formula & space group & system & theory & mean atomic volume [Å3/atom] \\
\hline
cubic FeNiV₆ & Pm3̄, cubic & - & GGA-PBE & 13 \\
monoclinic GeN₄Si₂ & P2₁/m, monoclinic & +0.8% [010] uniaxial strain & GFN1-xTB (tight binding) & 12 \\